Calculated properties

1. monoclinic Na₃TlRh₂O₆ [No. 12]: DFT-r2SCAN first-neighbor distance r(Rh–O) 2.08 Å, first-neighbor distance r(Tl–O) 2.27 Å, first-neighbor distance r(Na–O) 2.29 Å
2. monoclinic U₃Hf₂ZrN₆ [No. 12]: DFT-r2SCAN Zr quadrupolar coupling magnitude 1.12 MHz, highest NQR transition frequency for Zr 0.325 MHz